First-principles data

niobium trialuminide (space group I4/mmm) (D022 structure, in shear on (001) along [110], other stresses relaxed) was studied in DFT-r2SCAN (remark: past the first instability in r2SCAN), where its lowest phonon frequency (over a small supercell's wavevectors without the translations, negative if imaginary, at 21% shear strain) equals -0.91 THz.